With LDA, we obtain for a bilayer of GaSe-type Ga2SSe (Se-Ga-Ga-S from the bottom) on SnS2 in AbC BaaB stacking (sites lettered from the bottom, anions in capitals, strained to a common lattice) (remark: not checked against measurements) an energy relative to AbC AccA stacking of 12.61 meV per unit cell, a distance from the top atomic plane of the lower layer to the bottom atomic plane of the upper layer of 3.000 angstrom, a potential step (top vacuum minus bottom vacuum) of -171.8 mV, an interlayer shear phonon frequency with the layers treated as rigid of 16.2 1/cm and a LB mode frequency (rigid-layer approximation) of 28.9 1/cm.